Computed values

Compound  System  Method  Remark  Nearest Mo neighbor distance of the S solute [angstrom]  Nearest O neighbor distance of the S solute [angstrom]  Nearest Si neighbor distance of the S solute [angstrom]  net Bader charge of the S solute [e]  Voronoi volume of the S solute [Å3]
S substituting for Si at the metastable form of the coincidence interface of tetragonal MoSi2(110) with O-terminated α-quartz SiO2(0001)  most stable site, one solute atom per 1.59 nm², matched at 9:7 surface cells, rotated by 19°, SiO2 strained by 4.4% and 4%  DFT-r2SCAN  an idealized interface, with no sites tried inside the SiO2; the partner has distorted; the clean interface may be only metastable; the host has moments that may be an artifact  2.30  2.98  3.11  -0.89  20.5